First-principles data

According to r²SCAN, Gd-substituted polar orthorhombic HfO2 with Gd on 12.5% of cation sites and 3.12% of the O sites vacant to compensate it (stress-free, one Hf28Gd4O62 SQS, monodomain, 1 = long axis, 3 = polarization direction with fluorite as the nonpolar reference) (remark: not checked against measurements) has a piezoelectric strain coefficient d33 of -1.0 pm/V, a piezoelectric strain coefficient d31 of -0.4 pm/V, a piezoelectric strain coefficient d32 of -2.4 pm/V, a piezoelectric strain coefficient d15 of 1.3 pm/V, a piezoelectric strain coefficient d24 of 8.0 pm/V and a substrate-clamped piezoelectric response d33,f along c of -1.91 pm/V. According to r²SCAN, Pca2₁ ZrO2 with 12.5% Ce on the cation sites (stress-free, one Zr28Ce4O64 SQS, monodomain, 1 = long axis, 3 = polarization direction with fluorite as the nonpolar reference) (remark: not checked against measurements) has a piezoelectric strain coefficient d33 of -2.3 pm/V, a piezoelectric strain coefficient d31 of -3.5 pm/V, a piezoelectric strain coefficient d32 of -2.7 pm/V, a piezoelectric strain coefficient d15 of -3.1 pm/V, a piezoelectric strain coefficient d24 of 9.2 pm/V and a substrate-clamped piezoelectric response d33,f along c of -4.30 pm/V. At the HSE06 level, wurtzite Ga0.75Sc0.25N with B on 4.17% of the cation sites (stress-free, one quasi-random Ga34Sc12B2N48 cell, single domain) (remark: the same calculation in r2SCAN+rVV10 missed its lab check) shows a piezoelectric strain coefficient d33 of 8.0 pm/V, a piezoelectric strain coefficient d31 of -3.2 pm/V, a piezoelectric strain coefficient d15 of -2.5 pm/V and a substrate-clamped piezoelectric response d33,f along c of 5.18 pm/V. According to r²SCAN, wurtzite ZnO co-doped with Li (16.7% of cation sites) and B (16.7% of cation sites) (zero stress, one Zn32Li8B8O48 special quasirandom structure (SQS), single-domain) (remark: the same calculation in r2SCAN+rVV10 missed its lab check) has a piezoelectric strain coefficient d33 of 14.1 pm/V, a piezoelectric strain coefficient d31 of -6.2 pm/V, a piezoelectric strain coefficient d15 of -9.2 pm/V and a substrate-clamped piezoelectric response d33,f along c of 8.15 pm/V. According to PBEsol, cation-deficient wurtzite Al0.83Sc0.17N with 2.08% of cation sites vacant to compensate O on 6.25% of anion sites (zero stress, one Al39Sc8N45O3 special quasirandom structure (SQS), single-domain) (remark: the same calculation in r2SCAN+rVV10 missed its lab check) has a piezoelectric strain coefficient d33 of 15.2 pm/V, a piezoelectric strain coefficient d31 of -5.5 pm/V, a piezoelectric strain coefficient d15 of -3.0 pm/V and a substrate-clamped piezoelectric response d33,f along c of 9.74 pm/V. At the HSE06 level, wurtzite AlN co-doped with Zn (4.17% of cation sites) and Ti (4.17% of cation sites) (zero stress, one Al44Zn2Ti2N48 special quasirandom structure (SQS), single-domain) (remark: the same calculation in r2SCAN+rVV10 missed its lab check) shows a piezoelectric strain coefficient d33 of 5.8 pm/V, a piezoelectric strain coefficient d31 of -2.3 pm/V, a piezoelectric strain coefficient d15 of -2.5 pm/V and a substrate-clamped piezoelectric response d33,f along c of 4.36 pm/V. At the HSE06 level, wurtzite AlN with In on 25% of the cation sites (stress-free, one quasi-random Al36In12N48 cell, single domain) (remark: the same calculation in r2SCAN+rVV10 missed its lab check) shows a piezoelectric strain coefficient d33 of 5.3 pm/V, a piezoelectric strain coefficient d31 of -2.4 pm/V, a piezoelectric strain coefficient d15 of -3.7 pm/V and a substrate-clamped piezoelectric response d33,f along c of 3.87 pm/V. According to LDA, wurtzite GaN with Sr on 12.5% of the cation sites and Sn on 12.5% of the cation sites (stress-free, one quasi-random Ga36Sr6Sn6N48 cell, single domain) (remark: the same calculation in r2SCAN+rVV10 missed its lab check; the gap is narrow, which makes responses unsure) has a piezoelectric strain coefficient d33 of 4.6 pm/V, a piezoelectric strain coefficient d31 of -2.4 pm/V, a piezoelectric strain coefficient d15 of -4.9 pm/V and a substrate-clamped piezoelectric response d33,f along c of 2.94 pm/V. At the PBEsol level, wurtzite GaN co-doped with Li (2.08% of cation sites) and Si (4.17% of cation sites) (zero stress, one Ga45Si2LiN48 special quasirandom structure (SQS), single-domain) (remark: the same calculation in r2SCAN+rVV10 missed its lab check) shows a piezoelectric strain coefficient d33 of 2.8 pm/V, a piezoelectric strain coefficient d31 of -1.5 pm/V, a piezoelectric strain coefficient d15 of -3.3 pm/V and a substrate-clamped piezoelectric response d33,f along c of 2.04 pm/V. At the LDA level, orthorhombic Pca2_1 HfO2 with Y and Si on 12.5% and 6.25% of the cation sites and compensating V_O on 3.12% of the O sites (stress-free, one Hf26Y4Si2O62 SQS, monodomain, 1 = long axis, 3 = polarization direction with fluorite as the nonpolar reference) (remark: not checked against measurements; functionals disagree widely) shows a piezoelectric strain coefficient d33 of -2.7 pm/V and a substrate-clamped piezoelectric response d33,f along c of -4.20 pm/V. According to LDA, wurtzite AlN co-doped with Ca (25% of cation sites) and Ta (12.5% of cation sites) (zero stress, one Al30Ca12Ta6N48 special quasirandom structure (SQS), single-domain) (remark: the same calculation in r2SCAN+rVV10 missed its lab check) has a piezoelectric strain coefficient d33 of 27.6 pm/V, a piezoelectric strain coefficient d31 of -8.7 pm/V, a piezoelectric strain coefficient d15 of -4.7 pm/V and a substrate-clamped piezoelectric response d33,f along c of 16.05 pm/V. At the r2SCAN+rVV10 level, orthorhombic Pca2_1 Hf0.5Zr0.5O2 with La and Ge on 6.25% and 3.12% of the cation sites and compensating V_O on 1.56% of the O sites (stress-free, one Zr15Hf14La2GeO63 SQS, monodomain, 1 = long axis, 3 = polarization direction with fluorite as the nonpolar reference) (remark: not checked against measurements) shows a piezoelectric strain coefficient d33 of -2.1 pm/V, a piezoelectric strain coefficient d31 of -2.0 pm/V, a piezoelectric strain coefficient d32 of -2.0 pm/V, a piezoelectric strain coefficient d15 of -1.3 pm/V, a piezoelectric strain coefficient d24 of 9.7 pm/V and a substrate-clamped piezoelectric response d33,f along c of -3.45 pm/V.